First-principles data

In4Al2P5Sb (space group P1), Sn substituting for P (site 4 of 5), 1 in 10
functional: PBEsol+D3
remark: doubtful
total magnetization of the cell: 0.393 μ_B
maximum local spin moment: 0.057 μ_B

Ca2HgBr6 (space group C2/m), neutral vacancy on the Br sublattice (next to 2 Ca and 1 Hg), 27-atom cell
functional: rVV10
remark: doubtful
total magnetization of the cell: 0.500 μ_B
maximum local spin moment: 0.154 μ_B